Simulation summary

We ran r²SCAN+rVV10 on aniline adsorbed on hydroxylated bixbyite In2O3(111), with 3.4 bridging OH per nm² (molecularly adsorbed at 0.56 per nm²) (remark: a bond of the surface opens) and found that its shortest N(adsorbate)-In(surface) bond length is 2.40 angstrom, its shortest N-H···O hydrogen bond length, from adsorbate H to acceptor O is 1.71 angstrom, its largest N-H bond length change, adsorbed minus free molecule is 0.042 angstrom and its largest C-N bond length change, adsorbed minus free molecule is 0.021 angstrom.